Simulation summary

InMo4GeC2(11-20) surface in P-6m2, thickness t = 7.8 Å / DFT (PBEsol) / surface energy per unit area: 2.32 J/m²
HgS(100) surface in Pmmn, thickness t = 8.4 Å / Stillinger-Weber (force field) / surface energy per unit area: 0.54 J/m²